tetragonal MgCuRbS2 [I-4m2, #119] by r²SCAN => formation energy -1.20 eV/atom
rhombohedral BiSiS3 [R-3, #148] by r²SCAN+rVV10 => formation energy -0.55 eV/atom